An isolated [101̄0] wire in vacuum, 0.94 nm in diameter, of elemental ruthenium (P6₃/mmc) (24 atoms per repeat, 300 K, current along the wire) was studied in PBEsol + non-self-consistent spin-orbit coupling on rescaled r2SCAN geometries (remark: not checked against measurements; functionals differ widely on its moments), where its ballistic electrical conductance for a chemical potential shift of -0.2 eV equals 5.42 G₀, its ballistic electrical conductance for a chemical potential shift of -0.1 eV equals 5.97 G₀, its ballistic electrical conductance for a chemical potential shift of +0.1 eV equals 6.16 G₀ and its ballistic electrical conductance for a chemical potential shift of +0.2 eV equals 4.85 G₀. Within optB88-vdW//r2SCAN+rVV10, an inhibitor layer of (dimethylamino)trimethylsilane (bound by SiMe3(NMe2) + H* → SiC3H9* + C2H7N) on methylated amorphous SiO2 (a model of SiOCH), with 2.8 Si-CH3 and 1.4 OH per nm² (1.45 nm² cell) (remark: r2SCAN+rVV10 missed its lab check on layers' densities and losses; another form might fill its gaps; one patch of a glass that a learned potential made; the slab may have a lower form) is found to have a coverage-dependent reaction energy per added molecule (0 to 0.7 molecules per nm²) of -1.09 eV and a coverage-dependent reaction energy per added molecule (0.7 to 1.4 molecules per nm²) of 0.16 eV. an O vacancy holding one H in amorphous InGaZnO4 of low density (5.24 g/cm³) was studied in HSE06 (remark: a learned potential made the glass; not checked against measurements), where its site-to-site standard deviation of the H incorporation energy into the vacancy from H₂ gas, per H, q = 0 (empty) and q = +1 (filled), E_F at the CBM equals 0.37 eV and its site-to-site standard deviation of the H incorporation energy into the vacancy from H₂ gas, per H, q = +2 (empty) and q = +1 (filled), E_F at the CBM equals 0.49 eV. Within r2SCAN+rVV10, a Sn-for-Te substitution in alpha-molybdenum(IV) telluride is found to have a nearest-neighbor Sn-Mo distance (charge state 0) of 2.73 angstrom, a displacement of Sn from the lattice site in charge state 0 of 0.28 angstrom, a nearest-neighbor Sn-Mo distance (charge state -1) of 2.76 angstrom and a displacement of Sn from the lattice site in charge state -1 of 0.05 angstrom. CH₃C(C)O on Ir(111) was studied in optB88-vdW//rev-vdW-DF2 (remark: the same calculation in rev-vdW-DF2 missed its lab check), where its formation energy referenced to gas-phase CH₄, H₂O and H₂ equals 2.80 eV. the reaction Mo((CH3)3CN)2(N(CH3)2)2* → Mo((CH3)3CN)2(N(CH3)2)* + N(CH3)2* on Mo(110) was studied in RPBE//rev-vdW-DF2 (remark: this method puts whole depositions too far uphill), where its reaction energy with each species adsorbed separately equals -1.15 eV. An O atom (bonded to 1 Ga and 3 Zn; 3.95 Å from the defect) at interstitial H (charge +1; as a hydroxyl; nearest metals Zn at 2.5 Å, Zn at 2.7 Å, In at 2.7 Å, Zn at 2.7 Å and Ga at 2.8 Å) in a-In–Ga–Zn–O with cation ratio In:Ga:Zn = 1:3:6 was studied in HSE06 on r2SCAN geometries (remark: such values missed their lab check; a learned potential made the glass; includes a lasting rearrangement of the glass), where its ¹⁷O NMR quadrupolar coupling parameter C_Q equals -3.60 MHz. The reaction [C2H5O]* + MoO2Cl2 → Cl* + [C2H5O]MoO2Cl at a full inhibitor layer of ethanol (bound by EtOH → C2H5O* + H*; 5.1 per nm²) on clean C54-TiSi₂(001) (1.57 nm² cell) was studied in optB88-vdW//r2SCAN+rVV10 (remark: not checked against measurements; from a constrained structure, not a true saddle; the slab has a lower form; the top may be a constrained point on the way into the layer), where its energy of the transition state with respect to the separated reactants equals -0.10 eV and its activation barrier from the adsorbed state equals 0.58 eV. Within RPBE, a single Nb adatom on Co(0001) is found to have a shortest distance to an Co atom at the most stable adsorption site of 2.27 angstrom, a vertical adatom height in the most favourable adsorption site, referenced to the clean surface's outermost atom of 1.70 angstrom, a QTAIM (Bader) charge at the minimum-energy site of 0.70 e, a magnitude of the Hirshfeld atomic spin population N↑ − N↓ of the adatom at the minimum-energy site of 0.96 μB and a ΔE(hcp − fcc) of -0.254 eV. Within r2SCAN+rVV10, monoclinic (P21/c) Hf0.25Zr0.75O2 with Sr on 3.12% of the cation sites and compensating vacancies on 1.56% of the O sites (stress-free, one quasi-random Zr24Hf7SrO63 cell) is found to have a monoclinic angle β of 99.0 degrees and a unit-cell volume per cation site of 35.09 Å3. A Si atom (bonded to 1 H at 1.47 Å, 2 O at 1.62 to 1.63 Å and 1 Si at 2.33 Å; 1.4 Å into the amorphous SiO2 from the interface) in a stack of SiO₂/Si₀.₇₅Ge₀.₂₅(110) strained to Si was studied in r2SCAN ΔSCF on HSE06 geometries (remark: atoms' shifts narrowly missed their lab check; one small model of the interface; the frozen core made Si's shifts 12% too large in test molecules; includes this model's interface dipole), where its Si 2p CLS vs. mean BE inside Si₀.₇₅Ge₀.₂₅ equals 1.97 eV. the He + Ti system (two neutral atoms in free space) (lowest electronic state found) was studied in scalar-relativistic r2SCAN, where its gap from the lowest to the next electron configuration found with the atoms 1.5 Å apart equals 0.64 eV, its gap from the lowest to the next electron configuration found with the atoms 1.6 Å apart equals 0.53 eV, its gap from the lowest to the next electron configuration found with the atoms 1.8 Å apart equals 0.37 eV, its gap from the lowest to the next electron configuration found with the atoms 2 Å apart equals 0.25 eV, its gap from the lowest to the next electron configuration found with the atoms 2.2 Å apart equals 0.17 eV and its gap from the lowest to the next electron configuration found with the atoms 2.4 Å apart equals 0.11 eV. loss of one Br atom from adsorbed SiBr₂Cl₂ to the surface, forming SiBrCl₂* and Br*, on Si-terminated WSi₂(112) in the tetragonal phase was studied in rev-vdW-DF2, where its TS Si···Br distance (bond cleavage) equals 2.29 angstrom, its absolute value of the transition-state imaginary frequency, frozen slab equals 73 cm-1, its q_ads(TS), net Bader charge equals -0.28 e and its ΔE_ZPE‡ for the forward reaction equals -0.02 eV. cleavage of the AlFBr–F bond in gas-phase AlF₂Br was studied in PBE0-D3(BJ)//ωB97X-D3(BJ) (remark: not checked against measurements), where its bond strength (BDE, 0 K) equals 6.30 eV. Within r2SCAN, a Ga atom (bonded to 4 O; 3.76 Å from the defect) at interstitial H (charge -1; as H on metal; nearest metals Zn at 1.7 Å, Zn at 1.9 Å, Ga at 2.4 Å, Ga at 3.2 Å and Zn at 3.3 Å) in amorphous Ga-Zn mixed oxide with a molar Ga-to-Zn ratio of 1:1 (remark: such values missed their lab check; a learned potential made the glass; usually not the lowest form at this charge; the sign means little, as η is near 1) is found to have a ⁷¹Ga C_Q of 13.5 MHz and an electric field gradient asymmetry parameter of 0.92. Within PBEsol, wurtzite AlN doped with 16.7% La on the cation sites ((0001) film at 0% biaxial strain, one quasi-random Al40La8N48 cell) (remark: the same calculation in r2SCAN+rVV10 missed its lab check) is found to have an ion-clamped dielectric constant perpendicular to c of 5.64 and an extraordinary component of the high-frequency dielectric tensor, E ∥ c of 5.77. Within r2SCAN+rVV10, a surface W atom (bonded to H and 10 W, and to B of the adsorbate; level with the adsorbate-free surface's top heavy atom; one of 2 alike) beside reacted B2H6 (split into BH3 (on W), BH2 (on W) and H (on W)) on clean (110) surface of tungsten (coverage 0.88 per nm²) (remark: other products may be lower) is found to have a length of the W–H bond of 1.86 angstrom, a d_min(W–W) of 2.70 angstrom, a W-W bond length (max) of 3.19 angstrom and a d(W–B_ads) of 2.26 angstrom. A C atom (in C2H6N; bonded to 3 H and N; C-N 1.46 Å) of reacted SiMe2(NMe2)2 (split into C4H12NSi (on Hf and O) and C2H6N (on Hf)) on clean (1̄11)-oriented monoclinic HfO₂ surface (coverage 0.76 per nm²) was studied in r2SCAN ΔSCF on r2SCAN+rVV10 geometries (remark: not checked against measurements; other products may be lower), where its C 1s core-level binding energy minus that of C bonded to 3 H and one N in SiMe2(NMe2)2(g) equals -0.85 eV, its C 1s core-level shift in the initial-state approximation, referenced to C bonded to 3 H and N in gaseous Me2Si(NMe2)2 equals 0.38 eV and its final-state term of the C 1s CLS vs C bonded to 3 H and N in SiMe2(NMe2)2(g) equals -1.23 eV. Within rev-vdW-DF2, OH adlayer on Si-terminated NbSi₂(101̄2) (1.53 nm² cell) (remark: the surface itself rearranges) is found to have a φ (coverage 7.8 nm⁻²) of 3.82 eV, an average QTAIM (Bader) charge per adsorbate at 7.8 nm⁻² of -0.80 e, a φ (coverage 9.8 nm⁻²) of 3.65 eV, an average QTAIM (Bader) charge per adsorbate at 9.8 nm⁻² of -0.81 e, a φ (coverage 11.7 nm⁻²) of 3.66 eV and an average QTAIM (Bader) charge per adsorbate at 11.7 nm⁻² of -0.81 e. Within rev-vdW-DF2//r2SCAN+rVV10, SiH3(NEt2) adsorbed on Si(100)-(2×1), with one Cl on each dimer atom (coverage 0.85 per nm², intact) (remark: not checked against measurements) is found to have a ΔE_ads (negative means binding) of -0.36 eV. the reaction Co(acac)3(g) + 2 SiH3Cl(g) → CoSi2(s) + 2 CH3CCH(g) + 3 CH2CO(g) + 3 CO(g) + 11/2 H2(g) + 2 HCl(g) (acac: acetylacetonate) was studied in ωB97M(2) with measured sublimation enthalpies and rev-vdW-DF2's formation energy of the solid (remark: the same calculation in ωB97M-V missed its lab check), where its 298 K reaction enthalpy equals 11.38 eV. an isolated pair of neutral He and Mn atoms (lowest electronic state found) was studied in scalar-relativistic r2SCAN, where its gap from the lowest to the next electron configuration found with the atoms 0.05 Å apart equals 0.24 eV, its gap from the lowest to the next electron configuration found with the atoms 0.07 Å apart equals 0.02 eV, its gap from the lowest to the next electron configuration found with the atoms 0.1 Å apart equals 0.94 eV, its gap from the lowest to the next electron configuration found with the atoms 0.25 Å apart equals 0.81 eV, its gap from the lowest to the next electron configuration found with the atoms 0.3 Å apart equals 0.57 eV and its gap from the lowest to the next electron configuration found with the atoms 0.35 Å apart equals 0.04 eV. one added water molecule (whole or as two hydroxyls) in amorphous Ga-Zn oxide (Ga:Zn = 1:5) (mean over sites beside voids, Fermi level at the conduction band minimum, against water vapour) was studied in HSE06 (relaxed in HSE06) (remark: a learned potential made the glass; not checked against measurements, and a related check on crystals missed; without dispersion), where its formation energy (charge 0, as two hydroxyls) equals -1.29 eV and its formation energy (charge 0, as a whole molecule) equals -0.56 eV. Within r2SCAN, N substituting for O, with H added, near the a-HfO₂/a-In₃GaZn₂O₈ interface (6.4 Å into the amorphous In3GaZn2O8 from interface 1) (remark: one site in one model; the glass itself may hold the carrier; the passivant doesn't stay bonded at the defect; includes a wider rearrangement of the stack; the same calculation in HSE06 missed its lab check) is found to have an E_t − E_v (+4/+3), a-In₃GaZn₂O₈ of 0.60 eV and an E_t − E_v (+3/0), a-In₃GaZn₂O₈ of 0.63 eV. Within B2GP-PLYP-D3(BJ)//ωB97X-D3(BJ), the gas-phase dissociative electron attachment e⁻ + Zr(NH2)2(NMe2)2 → Zr(NH2)2(NMe2) + NMe2⁻ (remark: not checked against measurements) is found to have a minimum energy thermochemically required for the reaction at 0 K of 3.35 eV. Within RPBE on r2SCAN geometries, migration of the Ni interstitial in titanium(III) nitride (Fm3̄m) (remark: not checked against measurements) is found to have a 3D migration barrier of 1.10 eV and a formation energy of the highest transition state for Ni migration, referenced to bulk Ni of 6.99 eV. Within transition-state theory on r2SCAN+rVV10, MoO2Br2 adsorbed on a full inhibitor layer of acetic acid (bound by AcOH + OH* → C2H3O2* + H2O; 5.4 per nm²) on amorphous Al₂O₃ with 7.2×10¹⁴ OH/cm² (1.11 nm² cell, gas at 10 Pa) (remark: not checked against measurements; one patch of a glass that a learned potential made; the reference layer relaxed to a lower form; the slab has a lower form; with estimated vibrations) is found to have a log10 of the equilibrium fractional coverage by the intact molecule at 400 °C, ignoring reactions of -6.4. Within r2SCAN + Boltzmann transport with a constant mean free path, La2H5 (I41/amd) (r2SCAN structure) (remark: not checked against measurements) is found to have a relative resistivity change in a transverse magnetic field (orbital effect, averaged over three axes, B times mean free path of 100 T nm) of 1.2 %, a relative resistivity change in a transverse magnetic field (orbital effect, averaged over three axes, B times mean free path of 1000 T nm) of 34 %, a longitudinal orbital MR (three-axis average, field × mean free path = 100 T nm) of 0.27 % and a longitudinal orbital MR (three-axis average, field × mean free path = 1000 T nm) of 7.5 %. Within HSE06 on r2SCAN geometries, Ga-substituted 3C-SiC (F-43m) at a doping level of 3.0×10²¹ atoms/cm³ (6.25% of Si lattice positions) (periodic array of neutral dopants, at the undoped r2SCAN lattice, no spin-orbit coupling) (remark: not checked against measurements) is found to have a valence band maximum relative to the Fermi level in the undoped crystal with the same hole density and a uniform neutralising background of 0.294 eV. Within r2SCAN, Ti migration by the vacancy mechanism in HfN (Fm-3m) (on Hf's site, paired with a vacancy of Hf) (remark: not checked against measurements) is found to have a solute–vacancy binding energy (positive = attractive) of 0.03 eV. Within scalar-relativistic r2SCAN, an isolated pair of neutral Zn and Tl atoms (lowest electronic state found, the interaction energy over the bare nuclei's repulsion) (remark: not checked against measurements; lacks spin-orbit coupling, which matters here) is found to have a screening function at an interatomic distance of 1.8 Å of 0.000305, a screening function at an interatomic distance of 2 Å of 0.000127, a screening function at an interatomic distance of 2.2 Å of 3.79e-05, a screening function at an interatomic distance of 2.4 Å of -5.49e-06 and a screening function at an interatomic distance of 2.6 Å of -2.46e-05. A Zn atom (bonded to 4 O at 1.93 to 2.04 Å) in a-In–Ga–Zn–O with cation ratio In:Ga:Zn = 1:1:2 (defect-free, quenched sample 2) was studied in r2SCAN (remark: such values missed their lab check; a learned potential made the glass), where its ⁶⁷Zn quadrupolar coupling constant C_Q equals 22.0 MHz and its electric field gradient asymmetry parameter equals 0.47.